{"formula": "AuK5I4 (100) surface", "sg": "I4/mmm, tetragonal", "case": "9.8 Å film", "xc": "HSEsol", "remark": "doubtful: it includes the strain energy of another functional's geometry", "γ_surf [J m⁻²]": 0.19}
{"formula": "PtIr5Mo2", "sg": "Amm2, orthorhombic", "xc": "HSE", "computed bandgap energy [eV]": 0.00}